Computed values

| compound | theory | remark | energy change on segregation from the lowest-energy site in bulk W (negative if energetically favourable) [eV] |
|---|---|---|---|
| O diffusion along the Σ19 (116)[1-10] symmetric tilt grain boundary in bcc W | RPBE | the same calculation in r2SCAN missed its lab check | -3.33 |